Simulation summary

- α-cristobalite SiO₂(101) slab with single (Q3) silanols at a coverage of 4.9 nm⁻², Si atom (in Cl4H2NSi2; bonded to 3 Cl and Si) of the adsorbed product of the step O-Si(SiCl3)Cl2* + NH3 → O-Si(SiCl3)Cl(NH2)* + HCl (earlier: Si2Cl6 binds at O-H and loses Cl as HCl; SiCl3 = trichlorosilyl), coverage 0.61 × 10¹⁴ cm⁻²: HSE06 ΔSCF on r²SCAN+rVV10 geometries (remark: not checked against measurements; the product may have lower forms) Si 2p3/2 CLS vs. the Si site with 3 Cl and one Si as bonded neighbors in gas-phase Si₂Cl₆ -0.40 eV